First-principles data

DFT-r2SCAN predicts that interstitial Na at the threading screw (c-type) dislocation in AlN [P63mc] (Burgers vector [0001], line along [0001], lowest core structure found, one defect per 10.0 Å of line) has a distance from Na to its nearest atom (at the core, charge -1) of 2.21 Å, a Löwdin charge of Na (at the core, charge -1) of 0.83 e, a distance of its best site from the core's centre (charge -1) of 1.0 Å and an excess Voronoi volume of its best site in the clean core (charge -1) of 8.2 %.
DFT-r2SCAN predicts that interstitial Na at the perfect screw dislocation in Ge [#227] (Burgers vector 1/2⟨110⟩, line along ⟨110⟩, core structure: glide set, reconstructed with a double period, one defect per 16.1 Å of line) has a distance from Na to its nearest atom (at the core, charge +1) of 2.85 Å, a Löwdin charge of Na (at the core, charge +1) of 0.75 e, a distance of its best site from the core's centre (charge +1) of 1.5 Å and an excess Voronoi volume of its best site in the clean core (charge +1) of 5.4 %.